DFT results

Formula & Space group & Case & Theory & Result \\
\hline
tetragonal SnTiLu & I4/mmm, tetragonal & spin-unpolarized & r²SCAN & V/N 23.0 Å3/atom \\
CsCl-type LaHg & Pm-3m & - & GGA-PBE & crystal density 9.39 g/cm^3; energy above the lowest-energy combination of other phases -126 meV per atom; energy of cohesion 2.71 eV/atom; DOS at the Fermi level 1.15 per eV per atom \\